DFT results

Calculations on Zr4ZnInC2 in P-6m2 with DFT (PBEsol) (remark: without LO-TO splitting) yield a highest-frequency Γ mode without LO–TO splitting of 575 cm⁻¹.
With SevenNet-0 (machine-learned potential), we obtain for PtNb4 in C2/m (remark: without LO-TO splitting) a highest-frequency Γ mode without LO–TO splitting of 170 cm⁻¹.
Calculations on Ba2PN3 in Cmcm with PET-OMat-S (machine-learned potential) (remark: without LO-TO splitting) yield a highest-frequency Γ mode without LO–TO splitting of 913 cm⁻¹.
With DFT (PBEsol), we obtain for Co4Rh in I4/mmm (remark: without LO-TO splitting) a highest-frequency Γ mode without LO–TO splitting of 269 cm⁻¹.
Calculations on RbZnI3 in C2/m with DFT (PBEsol) (remark: without LO-TO splitting) yield a highest-frequency Γ mode without LO–TO splitting of 201 cm⁻¹.
With DFT (PBEsol), we obtain for SnHg2Rb2I4 in I4/mmm (remark: without LO-TO splitting) a highest-frequency Γ mode without LO–TO splitting of 119 cm⁻¹.
With SevenNet-0 (machine-learned potential), we obtain for Sn2BiSbSe5 in Cm (remark: without LO-TO splitting) a highest-frequency Γ mode without LO–TO splitting of 151 cm⁻¹.
With DFT (PBEsol), we obtain for ZnHg2Te3 in Cc (remark: without LO-TO splitting) a highest-frequency Γ mode without LO–TO splitting of 176 cm⁻¹.
Calculations on Pt6Pd5Ga in Immm with PET-OMat-S (machine-learned potential) (remark: without LO-TO splitting) yield a highest-frequency Γ mode without LO–TO splitting of 198 cm⁻¹.
With PET-OMAD-S (machine-learned potential), we obtain for Sc2Se2Te in Immm (remark: without LO-TO splitting) a highest-frequency Γ mode without LO–TO splitting of 251 cm⁻¹.
Calculations on Ga3In2PAs4 in Imm2 with PET-OMat-S+D3(BJ) (machine-learned potential) (remark: without LO-TO splitting) yield a highest-frequency Γ mode without LO–TO splitting of 321 cm⁻¹.
Calculations on Sc4C2F in R-3m with DFT (PBEsol) (remark: without LO-TO splitting) yield a highest-frequency Γ mode without LO–TO splitting of 536 cm⁻¹.
Calculations on ZnIr6Ti5 in Immm with PET-OMat-S (machine-learned potential) (remark: without LO-TO splitting) yield a highest-frequency Γ mode without LO–TO splitting of 300 cm⁻¹.
With SevenNet-0 (machine-learned potential), we obtain for InSc2Se in R-3m (remark: doubtful: it relaxed to a cell whose proportions differ from the given one's by over 8%; without LO-TO splitting) a highest-frequency Γ mode without LO–TO splitting of 256 cm⁻¹.
Calculations on YTaO4 in Pmn21 with MACE-MPA-0 (machine-learned potential) (remark: without LO-TO splitting) yield a highest-frequency Γ mode without LO–TO splitting of 778 cm⁻¹. Measurements on YTaO4 (M fergusonite (monoclinic)) find a highest zone-centre phonon of 825 cm⁻¹ (Raman-active modes only, Raman spectroscopy).
Calculations on Zn4CdSe4Te in I-4m2 with PET-OMAD-S (machine-learned potential) (remark: without LO-TO splitting) yield a highest-frequency Γ mode without LO–TO splitting of 227 cm⁻¹.